According to r2SCAN (VASP, relaxed), the B-for-Si substitution at plane 3, site 1 (4-fold coordinated by Si) in a-Co0.50Si0.50-on-Si contact sample 3 has a segregation energy with respect to a bulk site of -0.207 eV, an electron injection barrier shift of 0.506 eV and a volume change on adding the dopant of -10.5 Å3.
At the r2SCAN (VASP, relaxed, force limit: 0.01) level, B for Si in the film (site 10, with 6 Ti and 3 Si as neighbours) at a contact of amorphous Ti0.33(Si,Ge)0.67 on Si0.5Ge0.5, sample 2 shows a segregation energy with respect to a bulk site of -0.257 eV, an electron injection barrier shift of 0.0369 eV and a volume change on adding the dopant of -2.52 Å3.
According to r2SCAN (VASP, relaxed, spin orbit: False), In for Ge in plane 3 (site 4, with 1 Ti, 1 Ge and 3 Si as neighbours) at a contact of amorphous Ti0.33(Si,Ge)0.67 on Si0.5Ge0.5, sample 4 has a segregation energy with respect to a bulk site of -0.565 eV, an electron injection barrier shift of 0.437 eV and a volume change on adding the dopant of 6.50 Å3.
At the PET-MAD (a learned potential, unrelaxed) level, the Se-for-Ge substitution at plane 5, site 8 (1 Ge + 3 Si coordination) in wide sample 2 of the a-Ti0.50(Si,Ge)0.50-on-Si0.5Ge0.5 contact shows a segregation energy with respect to a bulk site of -0.0404 eV.
At the PET-MAD (a learned potential, unrelaxed) level, S_Si in the film at the a-Ti0.50Si0.50/Si interface (wide sample 5, site 1, coordination: 3 Ti, 3 Si) shows a segregation energy with respect to a bulk site of -1.93 eV.
According to r2SCAN (VASP, relaxed), As for Si in plane 4 (site 1, with 4 Si as neighbours) at a contact of amorphous Ti0.33Si0.67 on Si, sample 4 has a segregation energy with respect to a bulk site of -0.41 eV, an electron injection barrier shift of -0.959 eV and a volume change on adding the dopant of 0.342 Å3.
According to PET-MAD (a learned potential, unrelaxed), the Ga dopant occupying Si site 2 in layer 3 of an amorphous Ti0.33(Si,Ge)0.67 contact to Si0.5Ge0.5 (1 Ge and 3 Si nearest neighbors, sample 4) has a segregation energy with respect to a bulk site of -0.136 eV.
At the r2SCAN (VASP, relaxed) level, Se_Si in the film at the a-Ti0.50Si0.50/Si interface (sample 24, site 10, neighbors: 5 Ti, 4 Si) shows a segregation energy with respect to a bulk site of -1.29 eV, an electron injection barrier shift of -0.00621 eV and a volume change on adding the dopant of 4.74 Å3.
According to r2SCAN (VASP, relaxed), the B dopant in a void of the amorphous Ti0.33Si0.67 contact layer on Si (sample 2, site 1, no neighboring atoms) has a segregation energy with respect to a bulk site of -0.861 eV, an electron injection barrier shift of -0.227 eV and a volume change on adding the dopant of 1.30 Å3.
According to HSE06 + SOC, S_Ge in the film at the a-Ti0.50Ge0.50/Ge interface (sample 2, site 7, neighbors: 4 Ti, 1 Ge) has a segregation energy with respect to a bulk site of -3.32 eV and an electron injection barrier shift of -0.0227 eV.
At the HSE06 + SOC level, the C-for-Ge substitution at plane 4, site 3 (2 Ge + 2 Si coordination) in a-Ti0.50(Si,Ge)0.50-on-Si0.5Ge0.5 contact sample 1 shows a segregation energy with respect to a bulk site of 0.0755 eV and an electron injection barrier shift of 0.061 eV.
At the r2SCAN (our DFT code, on VASP's structure) level, Sn in a void of the film (site 1, with 4 Ti and 5 Si as neighbours) at a contact of amorphous Ti0.50Si0.50 on Si, sample 23 shows a segregation energy with respect to a bulk site of -0.289 eV and an electron injection barrier shift of -0.245 eV.